We ran MS2 on tetragonal ordered Mg0.5Zn0.5Pt (space group P4/mmm, tetragonal) and found that its density of states within about 0.2 eV of the Fermi level is 0.239 states/eV per atom. We ran r²SCAN on tetragonal SrRuRhSi2 (space group I-4m2, tetragonal) and found that its density of states within about 0.2 eV of the Fermi level is 0.413 states/eV per atom, its Drude plasma energy (mean over directions) is 3.972 eV, its Drude plasma energy (in the basal plane) is 3.440 eV, its Drude plasma energy (along c) is 4.866 eV, its resistivity times mean free path, ρλ (mean over directions) is 16.95 10⁻¹⁶ Ω m² and its resistivity times mean free path, ρλ (in the basal plane) is 21.07 10⁻¹⁶ Ω m². When tetragonal MgZr (space group P4/nmm, tetragonal) is calculated with HSE06, the density of states within about 0.2 eV of the Fermi level is 0.424 states/eV per atom and the mean Fermi velocity is 5.092 10⁵ m/s. When 1T-HfTe2 (space group P-3m1, trigonal) (at 0.5 GPa) is calculated with LDA, the density of states within about 0.2 eV of the Fermi level is 0.319 states/eV per atom and the mean Fermi velocity is 5.695 10⁵ m/s. When tetragonal MnFe2Pt3 (space group P4/mmm, tetragonal) is calculated with r²SCAN (remark: not the ground state), the density of states within about 0.2 eV of the Fermi level is 0.692 states/eV per atom, the spin polarisation near the Fermi level is -64.98 %, the elastic constant C11 is 170.7 GPa, the elastic constant C12 is 249.7 GPa, the elastic constant C13 is 132.9 GPa and the elastic constant C33 is 344.1 GPa. We ran r²SCAN on Rh2NiCu4 (space group I4/mmm) (on the lattice of Rh2NiZn4) and found that its density of states within about 0.2 eV of the Fermi level is 0.932 states/eV per atom, its spin polarisation near the Fermi level is -42.84 % and its largest spin moment on one atom is 0.807 μB. When tetragonal W2S (space group P4/nmm, tetragonal) (keeping the Nb2S lattice) is calculated with r2SCAN+D3(BJ), the density of states within about 0.2 eV of the Fermi level is 0.780 states/eV per atom. We ran PBEsol on rhombohedral ordered Sn1.5Si0.5C3 (space group R3m, rhombohedral) and found that its density of states within about 0.2 eV of the Fermi level is 0.127 states/eV per atom. When Ti4AgAl3 (space group I4/mmm) (on the lattice of Sc4AgAl3) is calculated with r2SCAN+D3(BJ)-ATM, the density of states within about 0.2 eV of the Fermi level is 1.006 states/eV per atom. When trigonal PbAu2ZnGa (space group P3m1, trigonal) is calculated with PBEsol, the density of states within about 0.2 eV of the Fermi level is 0.410 states/eV per atom. When tetragonal Mn2B (space group I4/mcm, tetragonal) is calculated with WC, the density of states within about 0.2 eV of the Fermi level is 0.811 states/eV per atom. We ran mBEEF on cubic Rh7Ga (space group Fm-3m, cubic) (uniaxial strain ε = +2.4% along [001]) and found that its density of states within about 0.2 eV of the Fermi level is 0.968 states/eV per atom, its energy relative to the unstrained cell is 6.331 meV/atom and its uniaxial stress, positive in tension is 6.463 GPa. We ran BLYP on orthorhombic Sc2TiO (space group Cmmm, orthorhombic) (keeping the Sc2ZrO lattice) and found that its density of states within about 0.2 eV of the Fermi level is 1.079 states/eV per atom and its mean Fermi velocity is 2.309 10⁵ m/s. We ran HSE06 on tetragonal Ti2TaPb (space group P4/mmm, tetragonal) and found that its density of states within about 0.2 eV of the Fermi level is 0.423 states/eV per atom and its mean Fermi velocity is 5.579 10⁵ m/s. We ran r²SCAN on Ta4GaInC2 (space group P-6m2) and found that its density of states within about 0.2 eV of the Fermi level is 0.381 states/eV per atom. When rhombohedral Nb3W3AlSn (space group R3, rhombohedral) is calculated with OFR2, the density of states within about 0.2 eV of the Fermi level is 0.534 states/eV per atom. When tetragonal WNbCu3Al3 (space group P4mm, tetragonal) is calculated with BEEF-vdW, the density of states within about 0.2 eV of the Fermi level is 0.656 states/eV per atom. When HfTiAgCu (space group P4mm) is calculated with optB88-vdW, the density of states within about 0.2 eV of the Fermi level is 0.591 states/eV per atom and the mean Fermi velocity is 4.040 10⁵ m/s. We ran HSE06 on LaAu2Si2 (space group I4/mmm) and found that its density of states within about 0.2 eV of the Fermi level is 0.207 states/eV per atom. We ran r2SCAN+rVV10 on monoclinic HfSnSe4 (space group C2/m, monoclinic) and found that its density of states within about 0.2 eV of the Fermi level is 0.166 states/eV per atom. When tetragonal Ru2Rh3Al5 (space group P4/mmm, tetragonal) is calculated with rSCAN, the density of states within about 0.2 eV of the Fermi level is 0.298 states/eV per atom. We ran HISS+SOC on tetragonal CaZn3Au4 (space group P4/mmm, tetragonal) and found that its density of states within about 0.2 eV of the Fermi level is 0.238 states/eV per atom. We ran LDA on trigonal ordered Hf0.5Zr0.5STe (space group P3m1, trigonal) and found that its density of states within about 0.2 eV of the Fermi level is 0.284 states/eV per atom. When Ta2GaC MAX phase (space group P63/mmc) is calculated with PBEsol, the density of states within about 0.2 eV of the Fermi level is 0.379 states/eV per atom and the energy relative to the R3m structure is 0.57 meV/atom. When BaPd2Al (space group P63/mmc) is calculated with AM05, the density of states within about 0.2 eV of the Fermi level is 0.481 states/eV per atom. We ran LDA on tetragonal CaYPd2 (space group P4/mmm, tetragonal) and found that its density of states within about 0.2 eV of the Fermi level is 0.501 states/eV per atom and its mean Fermi velocity is 5.788 10⁵ m/s. We ran LAK on tetragonal LaIrSiN (space group P4/nmm, tetragonal) and found that its density of states within about 0.2 eV of the Fermi level is 0.257 states/eV per atom. When L12 NbIr3 (uniaxial strain ε = +1% along [111]) is calculated with PBEsol, the density of states within about 0.2 eV of the Fermi level is 0.398 states/eV per atom, the mean Fermi velocity is 6.062 10⁵ m/s, the energy relative to the unstrained cell is 2.878 meV/atom and the uniaxial stress, positive in tension is 6.259 GPa. We ran HSE06 on trigonal CoCu2In2 (space group P3m1, trigonal) (at 16 GPa) and found that its density of states within about 0.2 eV of the Fermi level is 0.222 states/eV per atom and its largest spin moment on one atom is 1.794 μB. We ran optB88-vdW on monoclinic ordered In0.5Al1.5NSb (space group Cm, monoclinic) and found that its density of states within about 0.2 eV of the Fermi level is 0.227 states/eV per atom. When tetragonal Sc3Ni2Hg (space group P4/mmm, tetragonal) is calculated with HSE06, the density of states within about 0.2 eV of the Fermi level is 0.534 states/eV per atom, the shear modulus (Hill average) is 45.02 GPa, the Young's modulus (Hill average) is 117.3 GPa, the elastic constant C11 is 171.4 GPa, the elastic constant C12 is 69.69 GPa and the elastic constant C13 is 65.90 GPa. We ran WC on ZrIr2Zn (space group P4/mmm) (-1.5% biaxial strain in the (110) plane) and found that its density of states within about 0.2 eV of the Fermi level is 0.218 states/eV per atom and its mean Fermi velocity is 5.555 10⁵ m/s.